triclinic tin sulfide (SnS6) (P-1) was studied in r2SCAN+rVV10, where its shear modulus equals 11 GPa and its Young modulus equals 28 GPa.

monoclinic barium vanadium oxide (Ba8V7O22) (C2/m) was studied in r2SCAN+U, where its shear modulus equals 45 GPa and its Young modulus equals 116 GPa.

Within r2SCAN meta-GGA, hexagonal La15Ge9O (P6_3mc) is found to have a shear modulus of 28.8 GPa and a Young modulus of 73 GPa.

NbMoMn4InSn (P4/mmm) was studied in r2SCAN meta-GGA, where its shear modulus equals 44 GPa and its Young modulus equals 118 GPa.

tetragonal sodium cadmium bismuth oxide (Na4Cd2Bi2O) (I4/mmm) was studied in r2SCAN+rVV10, where its shear modulus equals 21 GPa and its Young modulus equals 51 GPa.

tetragonal Cu2SiO4 (I-42m) was studied in r2SCAN+U, where its shear modulus equals 50 GPa and its Young modulus equals 131 GPa.

tetragonal thorium manganese aluminum germanide (ThMn2AlGe) (I4mm) was studied in r2SCAN meta-GGA, where its shear modulus equals 57 GPa and its Young modulus equals 140 GPa.

Within r2SCAN meta-GGA, orthorhombic copper oxide (Cu2O3) (Fdd2) is found to have a shear modulus of 56 GPa and a Young modulus of 144 GPa.

Within r2SCAN meta-GGA, hexagonal zirconium rhenium silicide (ZrReSi) (P-62m) is found to have a shear modulus of 139 GPa and a Young modulus of 345 GPa.

Sr3PbS (Cmcm) was studied in r2SCAN meta-GGA, where its shear modulus equals 19 GPa and its Young modulus equals 48 GPa.

monoclinic cobalt nickel silicide (CoNi3Si2) (P2_1/m) was studied in r2SCAN meta-GGA, where its shear modulus equals 97 GPa and its Young modulus equals 255 GPa.

Within r2SCAN meta-GGA, tetragonal molybdenum chromium boride (MoCrB2) (I4_1md) is found to have a shear modulus of 208 GPa and a Young modulus of 493 GPa.

triclinic ZnCO3·5H2O (P-1) was studied in r2SCAN+rVV10, where its shear modulus equals 14 GPa and its Young modulus equals 38 GPa.

Within r2SCAN meta-GGA, tetragonal strontium scandium oxide (Sr2ScO3) (P4/nmm) is found to have a shear modulus of 27 GPa and a Young modulus of 71 GPa.

SrCaRu4As4 (Cmmm) was studied in r2SCAN meta-GGA, where its shear modulus equals 47.6 GPa and its Young modulus equals 119 GPa.

Within r2SCAN meta-GGA, Ti2V3N5 (C2/m) is found to have a shear modulus of 190 GPa and a Young modulus of 463 GPa.